formula  system  theory  remark  energy of reaction for ligand uptake [eV]
α-AlF3(01-12) + 1 AlF3  reaction Al(C2H5)* + F* + Zn(C2H5)2(g) → Al(C2H5)2* + ZnF(C2H5)(g) at the added Al atom (originally bonded to 5 F), simulation cell with a 1.92 nm² cross-section parallel to the surface  HSE06-D3(BJ)//r2SCAN+rVV10  not checked against measurements; a state may be metastable  1.07
fluorinated α-Al2O3(0001), with 15.3 F per nm²  reaction Al(acnac)* + F* + Hacnac(g) → Al(acnac)2* + HF(g) (acnac = 4-iminopent-2-en-2-olate) at a top Al atom (originally bonded to 3 O and 3 F), 1.37 nm² cell  rev-vdW-DF2//r2SCAN+rVV10  not checked against measurements; a state may be metastable; crowded by its periodic images  -0.04
Ga2O3(010) (β phase, bare surface)  reaction Ga(Me2amd)* + H(Me2amd)(g) → Ga(Me2amd)2* + H* (on O) (Me2amd = N,N'-dimethylacetamidinate) at a top Ga atom (originally bonded to 3 O), simulation cell with a 1.37 nm² cross-section parallel to the surface  ωB97M-V//r2SCAN+rVV10  not checked against measurements; a state may be metastable; the surface is metastable, as it has a lower form  -2.55